First-principles data

| Formula | Symmetry | Case | Functional | Remark | Result |
|---|---|---|---|---|---|
| Bi1 Hf1 | P2_13, cubic | - | PBEsol | - | computed E_g 0.00 eV |
| B2 RhIn | - | biaxial ε_∥ = +3%, (001) plane | LDA | - | near-Fermi-level density of states (DOS, window half-width ≈ 0.2 eV) 0.545 states/eV per atom; average Fermi velocity 4.174 10⁵ m/s |
| Ta2TiO6 | C2/m | C2/m order with 67% unlike pairs | PBEsol | doubtful | ΔH_f -2.87 eV/atom |
| 2H-molybdenum(IV) telluride | P6_3/mmc, hexagonal | biaxial ε_∥ = +0.75%, (11-20) plane | HSE06 | doubtful | hole effective mass (harmonic mean over directions) 1.203 mₑ |
| Cd1 Pd7 | Fm-3m, cubic | - | PBEsol | doubtful | near-Fermi-level density of states (DOS, window half-width ≈ 0.2 eV) 1.560 states/eV per atom |
| magnesium aluminium oxide spinel | - | biaxial ε_∥ = -1.5%, (110) plane | PBEsol | - | electron effective mass 0.38 mₑ |
| Al1 Cu2 Ga1 O4 | P-3m1, trigonal | - | r2SCAN | - | volume 10.4 Å^3/atom |
| Fe1 Rh1 Zr2 | Fm-3m, cubic | - | PBEsol | - | near-Fermi-level density of states (DOS, window half-width ≈ 0.2 eV) 0.744 states/eV per atom; average Fermi velocity 3.927 10⁵ m/s; spin polarisation in the vicinity of the Fermi level 18.24 %; max. atomic spin moment m_s 1.063 μ_B; energy per atom referenced to the Cmmm structure 20.24 meV per atom |
| HfTi3Se8 | C2/m | - | PBEsol | - | computed E_g 0.00 eV |
| NaCaPbNbO6 | F-43m | - | TASK | - | electron effective mass 0.29 mₑ |
| Ag1 Al1 Au1 | Cmmm, orthorhombic | - | PET-OMat-S (machine-learned potential) | - | total energy with respect to the Fmm2-ordered phase 16.85 meV per atom |
| CrFe5Ni | R3m | - | SevenNet-l3i5 (machine-learned potential) | - | ΔH_f -0.01 eV/atom |
| Al1 Cu14 Mn1 | P4/mmm, tetragonal | - | PBEsol | - | magnetic moment 0.26 μB/atom |
| Cd1 Pb1 S4 Tl2 | I-42m, tetragonal | - | TM | doubtful: the gap is so narrow that the bands may be inverted | electron effective mass 0.42 mₑ |
| Co1 S6 Ti3 | R3, rhombohedral | R3 ordered phase, 55% dissimilar pairs | r2SCAN | - | ΔH_f -1.34 eV/atom |
| Ba2 Br2 Mg1 S2 | I4/mmm, tetragonal | biaxial ε_∥ = +3.6%, (001) plane | PBEsol | - | energy relative to the unstrained structure 18.34 meV per atom; mean in-plane stress (negative in compression) 2.675 GPa |
| Cl5 Cs2 Ni1 | P4/mmm, tetragonal | - | r2SCAN | - | crystal density 3.202 g/cc; mean distance to the closest neighbouring atom 2.610 Å; a-axis lattice constant 7.184 Å; c 5.041 Å; average distance from the Cl site to its first coordination shell 2.331 Å |
| C7H5Cl2NO2 | P-1, triclinic | - | HSE06+D3(BJ) | doubtful | electron effective mass 3.52 mₑ |
| Ta3 Ti5 | R32, rhombohedral | - | MACE-MPA-0 (machine-learned potential) | without LO-TO splitting | top zone-centre optical mode 229 cm-1 |
| RuO4 (ruthenium tetraoxide) | C2/c, monoclinic | - | r2SCAN+D3(BJ) | doubtful | hole effective mass (harmonic mean over directions) 4.442 mₑ |
| LuNiZn4 | F-43m | - | PBEsol | - | near-Fermi-level density of states (DOS, window half-width ≈ 0.2 eV) 0.610 states/eV per atom |
| Al2 N4 Si1 Zn1 | I-42m, tetragonal | - | optPBE-vdW | - | Voigt–Reuss–Hill shear modulus 120.8 GPa; Hill Young's modulus E_H 299.9 GPa; elastic constant C11 293.0 GPa; elastic constant C12 138.2 GPa; elastic constant C13 149.2 GPa |
| FeNi3S4 | P-43m | - | LDA | - | magnetic moment 0.00 μB/atom |
| Cu1 Ga1 O6 Ti2 | R3, rhombohedral | biaxially strained by -3.6% in the (10-10) plane, cell otherwise fixed | HSE06 | - | computed minimum direct energy gap 2.105 eV |